Calculated properties

When Cu72AgSi23 (P-6m2) is calculated with r²SCAN, the energy of formation is 0.0 eV per atom.
When Mn$_2$YB$_6$ (Immm) (no spin) is calculated with r²SCAN, the density is 5.50 g/cm³, the cohesive energy is 5.80 eV/atom and the states at Fermi level is 0.576 per eV per atom.
When Zn$_{10}$Rh$_{18}$SiB$_8$ (P4/mbm) is calculated with r²SCAN, the bulk modulus is 220 GPa.
We ran r²SCAN on the (100) surface of A15 InNb$_3$ and found that its work function is 3.9 eV.
We ran PBEsol on GaZr$_3$ (Pm-3m) and found that its volume is 20 Å³ per atom.
We ran r²SCAN+rVV10 on Y2SiTe (I41/amd) and found that its net moment is 0.0 μB per atom.
We ran r²SCAN+rVV10 on zincblende BeSe (F-43m) and found that its shear modulus is 57 GPa and its Young's modulus is 139 GPa.
We ran r²SCAN on Ga$_2$MgSc (P4/mmm) and found that its computed band gap is 0.0 eV.